Crystal & Space group & Method & Pa spin moment magnitude (with SOC) [μ_B] \\
\hline
Na2InPaTe4 & P2/m & r2SCAN+rVV10 & 0.75 \\